crystal & space group & system & method & remark & E_stored (relaxed defect configuration) [eV] \\
\hline
aluminum oxide (Al2O3) & - & Al PKA, corundum structure, bonded to 6 O, 190-atom cell at 0 K, kicked about 3° off [11-20], 29° from pointing at a bonded neighbour, on a line that passes 0.2 Å from the Al atom 4.8 Å ahead, one trajectory after a recoil of 42.8 eV & DFT-r2SCAN & not checked against measurements & 6.00 \\
magnesia (MgO) & Fm-3m, no. 225 & Mg PKA, bonded to 6 O, 184-atom cell at 0 K, kicked along [-0.1 0.11 -1], 8° from pointing at a bonded neighbour, on a line that passes 0.3 Å from the O atom 2.1 Å ahead, one trajectory after a recoil of 97.2 eV & HSE06 on r²SCAN geometries & not checked against measurements & 9.67 \\
aluminum nitride (AlN) & P63mc, no. 186 & Al PKA, wurtzite structure, bonded to 4 N, 192-atom cell at 0 K, kicked about 3° off the line of one of its bonds, towards that neighbour, 3° from pointing at a bonded neighbour, 108° from the c axis, on a line that passes 0.1 Å from the N atom 1.9 Å ahead, one trajectory after a recoil of 20.6 eV & HSE06 on r²SCAN geometries & not checked against measurements & 8.50 \\